{"compound": "Cd1 Se1 Te1 Zn1", "space_group": "R3m, #160", "system": "(11-20) surface, 8.6 Å film", "method": "WC", "ionization potential [eV]": 5.49}
{"compound": "theta-Al2O3", "system": "(001) surface, 5.5 Å film", "method": "BLYP", "ionization potential [eV]": 6.39}